First-principles data

* 8-formula-unit SrTiO₃ perovskite supercell with 6 Zr substituted for Ti, single SQS, relaxed to zero stress: DFT-PBEsol (remark: not checked against measurements) energy relative to 0.25 perovskite SrTiO3 + 0.75 perovskite SrZrO3 56.2 meV per formula unit
* a (111) superlattice of perovskite SrTiO3 and SrZrO3, 1 and 3 cation planes in turn, stress-free: DFT-PBEsol (remark: not checked against measurements) energy relative to 0.25 perovskite SrTiO3 + 0.75 perovskite SrZrO3 56.6 meV per formula unit